rev-vdW-DF2 predicts that substitutional Cu on one Sc site 2.6 Å below the Sc-terminated ScSi(010) surface (axes c < a < b) (remark: this method missed its lab check on pure metals; reference state: run without spin, though it may be magnetic) has a segregation energy relative to the equivalent site 4.8 Å below the surface (negative if this site is favored) of -0.01 eV.
RPBE on r2SCAN geometries predicts that Mn on Ru's site at the top of the slip by [001] on (110) in RuAl (Pm-3m) (remark: not checked against measurements; the straight path's top, though a path that relaxes sideways is lower) has a segregation energy at the site closest to the fault plane (negative = bound) of 0.081 eV and a segregation energy at the lowest-energy site near the fault (negative = bound) of -0.070 eV.
HSE06 on r2SCAN geometries gives Co on Zn's site at the coherent twin boundary on (111) in ZnTe (F-43m) (rotational twin, defect charge q = 0) (remark: not checked against measurements) a segregation energy at the site closest to the fault plane (negative = bound) of 0.010 eV and a segregation energy at the lowest-energy site near the fault (negative = bound) of 0.000 eV.
BEEF-vdW on rescaled rev-vdW-DF2 geometries predicts that Ni-terminated δ-Ni2Si(100) with F substituted for one Si atom 3.1 Å below the surface (cell edges b₀ < a₀ < c₀) (remark: the same calculation in rev-vdW-DF2 missed its lab check on pure metals) has a segregation energy relative to the equivalent site 3.5 Å below the surface (negative if this site is favored) of 0.09 eV.
r2SCAN (VASP) gives Zr on Ga's site at the antiphase boundary on (110) in GaP (F-43m) (after shear displacement parallel to the boundary plane, starting from the ideal structure, defect charge q = +1) (remark: not checked against measurements; the reference site may not be converged) a segregation energy at the site closest to the fault plane (negative = bound) of 0.577 eV and a segregation energy at the lowest-energy site near the fault (negative = bound) of -0.138 eV.
rev-vdW-DF2 predicts that Al in place of one Rh atom in the top plane of the Rh(110) surface (remark: this method missed its lab check on pure metals; reference state: run without spin, though it may be magnetic) has a segregation energy relative to the equivalent site 5.2 Å below the surface (negative if this site is favored) of -0.49 eV.
DFT (r2SCAN) predicts that Mg on In's site at the coherent twin boundary on (111) in InAs (F-43m) (rotational twin, defect charge q = -1) (remark: not checked against measurements) has a dopant segregation energy at the site closest to the fault plane, taken from the side of the polar fault with the lower dopant energy, negative values meaning segregation is favored of -0.004 eV.
RPBE on r2SCAN geometries predicts that interstitial C at the I1 stacking fault on (0001) in Ru (P63/mmc) (remark: not checked against measurements) has a ΔE_seg, most favourable site in the fault, negative values favouring segregation of -0.813 eV.
RPBE on r2SCAN geometries predicts that S on Ag's site at the top of the slip by 1/6[11-2] on (111) in Ag (Fm-3m) (remark: not checked against measurements) has a segregation energy at the site closest to the fault plane (negative = bound) of -0.067 eV.
r2SCAN (VASP) predicts that As on Ge's site at the coherent twin boundary on (111) in Ge (Fd-3m) (net charge 0, dopant plus its carrier, as at high doping levels) (remark: not checked against measurements) has a segregation energy at the site closest to the fault plane (negative = bound) of -0.040 eV.
HSE06 on r2SCAN geometries (VASP) gives B on Si's site at the coherent twin boundary on (111) in Si (Fd-3m) (net charge 0, dopant plus its carrier, as at high doping levels) (remark: not checked against measurements; the cell has little or no gap) a segregation energy at the site closest to the fault plane (negative = bound) of 0.010 eV and a segregation energy at the lowest-energy site near the fault (negative = bound) of -0.014 eV.
PBEsol on r2SCAN geometries gives Cr on Mo's site at the stacking fault on (110) in MoSi2 (I4/mmm) (displacement vector 1/4[1-11]) (remark: not checked against measurements) a segregation energy at the site closest to the fault plane (negative = bound) of -0.135 eV.
BEEF-vdW on rescaled rev-vdW-DF2 geometries gives Zr in place of one Co atom 0.7 Å below the Si-terminated CoSi2(111) surface (remark: the same calculation in rev-vdW-DF2 missed its lab check on pure metals; the thin clean slab is slightly more stable with its upper planes slid; reference state: a host atom moved far off its site) a segregation energy relative to the equivalent site 3.8 Å below the surface (negative if this site is favored) of -1.05 eV.
DFT (r2SCAN) predicts that Cd on Ga's site at the extrinsic stacking fault on (0001) in GaN (P6_3mc) (charge state -1) (remark: not checked against measurements) has a dopant segregation energy at the site closest to the fault plane, taken from the side of the polar fault with the lower dopant energy, negative values meaning segregation is favored of 0.191 eV and a dopant segregation energy at the most favorable site near the fault, taken from the side of the polar fault with the lower dopant energy, negative values meaning segregation is favored of 0.023 eV.
DFT (r2SCAN) gives Ni on Zr's site at the I2 stacking fault on (0001) in Zr (P6_3/mmc) (remark: not checked against measurements; a lower structure may be missing) a segregation energy at the site closest to the fault plane (negative = bound) of -0.052 eV and a segregation energy at the lowest-energy site near the fault (negative = bound) of -0.244 eV.
RPBE on r2SCAN geometries gives Fe on Cu's site at the coherent twin boundary on (111) in Cu (Fm-3m) (remark: not checked against measurements) a segregation energy at the site closest to the fault plane (negative = bound) of 0.051 eV and a segregation energy at the lowest-energy site near the fault (negative = bound) of 0.000 eV.
RPBE on rescaled rev-vdW-DF2 geometries predicts that one hydrogen atom incorporated on the silicon sublattice of CoSi at 0.6 Å below the Co/Si-terminated (100) face (H sits at the side of the vacancy, whose formation is included) (remark: the same calculation in rev-vdW-DF2 missed its lab check on pure metals) has a segregation energy relative to the equivalent site 4.4 Å below the surface (negative if this site is favored) of -0.15 eV.
r2SCAN (VASP) predicts that Nb on Al's site at the antiphase boundary on (111) in Al3Sc (Pm-3m) (displacement vector 1/2[1-10]) (remark: not checked against measurements) has a segregation energy at the site closest to the fault plane (negative = bound) of -0.164 eV, a segregation energy at the lowest-energy site near the fault (negative = bound) of -1.470 eV and a change in the fault energy per 1% of sites (of the Al sites, estimated for a dilute random solution) of -17.5 mJ/m².
PBEsol on r2SCAN geometries predicts that interstitial Na at the inversion domain boundary of the type IDB* on (10-10) in AlN (P63mc) (charge +1) (remark: not checked against measurements) has a ΔE_seg, most favourable site in the fault, negative values favouring segregation of -1.221 eV.
HSE06 on r2SCAN geometries predicts that Se on As's site at the antiphase boundary on (110) in AlAs (F-43m) (after sliding sideways from the ideal structure, charge +1) (remark: not checked against measurements) has a segregation energy at the site closest to the fault plane (negative = bound) of 0.452 eV and a segregation energy at the lowest-energy site near the fault (negative = bound) of -0.058 eV.
RPBE on r2SCAN geometries gives Zr on Al's site at the antiphase boundary on (110) in NiAl (Pm-3m) (shift vector 1/2[1-11], laterally offset from the ideal fault structure) (remark: not checked against measurements) a segregation energy at the site closest to the fault plane (negative = bound) of -0.232 eV.
RPBE on r2SCAN geometries predicts that Se on Mo's site at the top of the slip by 1/2[1-11] on (110) in Mo (Im-3m) (remark: not checked against measurements; the reference site may not be converged) has a segregation energy at the site closest to the fault plane (negative = bound) of -1.012 eV.
HSE06 on r2SCAN geometries (VASP) gives Sc on Al's site at the intrinsic stacking fault on (111) in AlP (F-43m) (charge state 0) (remark: not checked against measurements) a segregation energy at the site closest to the fault plane (negative = bound) of -0.079 eV.
rev-vdW-DF2 gives the Ge_Zr defect 4.3 Å beneath the Si-terminated (021) surface of ZrSi2 (axes c < a < b) (remark: this method missed its lab check on pure metals; reference state: metastable, as a structure with a displaced host atom lies lower) a segregation energy relative to the equivalent site 4.6 Å below the surface (negative if this site is favored) of 0.12 eV.
rev-vdW-DF2 gives one substitutional boron atom on the titanium sublattice 0.6 Å beneath the Si/Ti-terminated (131) facet of TiSi2 in the C54 structure (a < b < c setting, B relaxes off-site) (remark: this method missed its lab check on pure metals; metastable, as a structure with a displaced host atom lies over 1 eV lower; reference state: metastable, as the impurity lies lower away from the site) a segregation energy relative to the equivalent site 4.6 Å below the surface (negative if this site is favored) of -1.01 eV.
r2SCAN+rVV10 on rescaled rev-vdW-DF2 geometries predicts that the In_Ir defect 0.8 Å beneath the Si-terminated (011) surface of IrSi (axis convention b < a < c, In relaxes away from the substitutional site) (remark: the same calculation in rev-vdW-DF2 missed its lab check on pure metals; reference state: a whole plane shifted sideways, so it may depend on the slab's size) has a segregation energy relative to the equivalent site 3.5 Å below the surface (negative if this site is favored) of -1.19 eV.
DFT (r2SCAN) predicts that Si on C's site at the antiphase boundary on (110) in SiC (F-43m) (after shear displacement parallel to the boundary plane, starting from the ideal structure, defect charge q = 0) (remark: not checked against measurements; the reference site may not be converged) has a segregation energy at the site closest to the fault plane (negative = bound) of -2.626 eV.
RPBE on r2SCAN geometries gives Zr on Ti's site at the top of the slip by 1/2[1-10] on (110) in TiN (Fm-3m) (remark: not checked against measurements) a segregation energy at the site closest to the fault plane (negative = bound) of 0.059 eV and a segregation energy at the lowest-energy site near the fault (negative = bound) of 0.002 eV.
PBEsol on rescaled r2SCAN geometries (VASP) predicts that Ge on P's site at the coherent twin boundary on (111) in BP (F-43m) (a rotation twin, charge -1) (remark: not checked against measurements; uncertain by about 0.005 eV from the potential step across the fault) has a dopant segregation energy at the site closest to the fault plane, taken from the side of the polar fault with the lower dopant energy, negative values meaning segregation is favored of -0.088 eV.
BEEF-vdW on rescaled rev-vdW-DF2 geometries predicts that Sb in place of one Rh atom 0.5 Å below the Si-terminated MnP-type RhSi(011) surface (axes b < a < c, Sb relaxes off the site) (remark: the same calculation in rev-vdW-DF2 missed its lab check on pure metals; metastable, as the impurity lies lower away from the site; reference state: a whole plane shifted sideways, so it may depend on the slab's size; reference state: metastable, as a structure with a displaced host atom lies lower) has a segregation energy relative to the equivalent site 3.3 Å below the surface (negative if this site is favored) of -2.05 eV.
RPBE on r2SCAN geometries predicts that Ga on Nb's site at the coherent twin boundary on (112) in Nb (Im-3m) (translated along the interface relative to the ideal geometry) (remark: not checked against measurements; the reference site may not be converged) has a segregation energy at the site closest to the fault plane (negative = bound) of -0.100 eV.
PBEsol on r2SCAN geometries gives Al on Ga's site at the coherent twin boundary on (111) in GaSb (F-43m) (rotational twin, defect charge q = 0) (remark: not checked against measurements) a segregation energy at the site closest to the fault plane (negative = bound) of -0.004 eV and a segregation energy at the lowest-energy site near the fault (negative = bound) of -0.010 eV.